Computed values

Compound, Symmetry, Case, Method, Remark, Result, experiment
YCoF6, #148, -, WC, doubtful: it includes the strain energy of another functional's geometry, E_f -2.9 eV atom⁻¹, -
LiBGeS4, #82, -, DSH, -, computed E_gap 4.2 eV, -
RuGa2, #70, (001)-plane biaxial strain: +1%, QSGW, -, computed E_gap 0.6 eV, unstrained RuGa2 (Fddd): optical gap = 0.85 eV (298 K)
Ge3Pb5, Fmm2, -, DFT-PBEsol, -, "near-Fermi-level density of states (DOS, window half-width ≈ 0.2 eV) 0.249 states/eV per atom", -
Hf4NbMoN6, #38, -, rev-vdW-DF2, -, "near-Fermi-level density of states (DOS, window half-width ≈ 0.4 eV) 0.323 states/eV per atom", -
Co3Ag4Cu5, #156, -, HSE12s, -, "near-Fermi-level density of states (DOS, window half-width ≈ 0.4 eV) 0.251 states/eV per atom; spin polarisation in the vicinity of the Fermi level -8.89 %; largest local magnetic moment (spin contribution) 2.515 μ_B", -
C6H5I2N, P212121, +1% biaxial strain in the (010) plane, HSEsol+SOC, -, computed E_gap 3.7 eV, -
BaTa2S6, C2/m, +2% biaxial strain in the (100) plane, PET-OMat-S (machine-learned potential), -, strain energy 4.925 meV per atom; mean in-plane stress σ∥ (positive = tensile) 1.357 GPa, -
Sc2FeAl4Sn2, #139, -, AM05, -, volume 19 Å³ per atom, -
O1-NiO2, #164, under +2.25% shear between [11-20] and [1-100], DFT (LDA), -, strain energy 2.021 meV per atom; τ 3.178 GPa, -
Au2SnP2, #164, -, DFT-r2SCAN, -, volume 20 Å³ per atom, -
PtPd2Cu, #123, -, DFT-HSE06, -, volume 14 Å³ per atom, -
NbIr2Cu3Al2, #156, -, DFT-r2SCAN, -, E_f -0.3 eV atom⁻¹, -
Ca4RuO6, #167, -1.6% uniaxial strain parallel to [0001], DFT-HSE06, -, largest local magnetic moment (spin contribution) 1.560 μ_B, -
Ba2Li3Se2Te2, I4/mmm, -, DFT-PBEsol, -, "near-Fermi-level density of states (DOS, window half-width ≈ 0.2 eV) 0.178 states/eV per atom", -
NbW2Mo8, C2/m, -, SevenNet-0 (machine-learned potential), -, volume 16 Å³ per atom, -